First-principles data

| compound | system | theory | remark | result |
|---|---|---|---|---|
| (101)-oriented alpha-cristobalite SiO2 with 4.9 Q3 Si-OH surface sites per nm² | band of the O-H stretch of OH bonded to Ru and Si (one mode per cell) at the reacting site before the step O-Ru(C5H5)* + HCOOH → O-Ru(O2CH)* + CpH (earlier: RuCp2 binds at O-H and loses Cp as CpH), cell covering 1.6 square nanometres | DFT (PBEsol) | not checked against measurements | infrared intensity per cell for polarization perpendicular to the surface 7.7 km/mol |
| (0001)-oriented β-Si3N4 with 6.0 NH2 and 6.0 NH surface species per nm² | band of the N-C stretch of CH3 bonded to N (mixed with the C-C stretch of CH3 bonded to C; the 3rd highest in wavenumber of 3 such; 2 modes per cell) at the reacting site after the step N-H* + Hf(NEtMe)4 → N-Hf(NEtMe)3* + HNEtMe, cell covering 1.5 square nanometres | r²SCAN+rVV10 | not checked against measurements; the product may have lower forms | infrared intensity per cell for polarization perpendicular to the surface 3.1 km/mol |
| otherwise hydrogen-terminated Si(111) surface | band of the symmetric Ge-H stretch of GeH3 bonded to Si (2 modes per cell) at the reacting site after the step Ge2H6(g) → GeH3* + GeH3* (at two neighbouring top atoms (bare Si and bare Si)), cell covering 1.2 square nanometres | r²SCAN+rVV10 | not checked against measurements; the product may have lower forms | infrared intensity per cell for polarization perpendicular to the surface 53 km/mol |
| (000-1)-oriented SiC (4H polytype) with one hydrogen atom bonded to each uppermost carbon atom | band of the C-H stretch of CH bonded to three Si (12 modes per cell), cell covering 1.0 square nanometres | r²SCAN+rVV10 | not checked against measurements | infrared intensity per cell for polarization perpendicular to the surface 35 km/mol |
| amorphous InGaZnO4 with 6.9 OH/nm² | band of the Hf-Cl stretch of Cl bonded to Hf (the lower in wavenumber of 2 such; one mode per cell) at the reacting site before the step O-H* + O-HfCl3* → (O)2HfCl2* + HCl (earlier: HfCl4 binds at O-H and loses Cl as HCl), cell covering 1.2 square nanometres | DFT (PBEsol) | not checked against measurements; one small patch, and a learned potential made the glass; less sure, as it couples to atoms that were held; rough, from few k-points | IR intensity per cell summed over both in-plane directions 150 km/mol |
| Ir(111) (clean) | band of the Ir-C stretch of CH2 bonded to C and Ir (mixed with the skeletal bend at CH bonded to two C, Ir and Pt; skeletal bend at C bonded to three C and Pt; one mode per cell) at the reacting site after the step Pt(MeCp)Me3 → C9H15Pt* + H* (Pt(MeCp)Me3 dissociates at a C-H bond of the ring's methyl), cell covering 1.0 square nanometres | rev-vdW-DF2 | not checked against measurements; the product may have lower forms | infrared intensity per cell for polarization perpendicular to the surface 6.4 km/mol |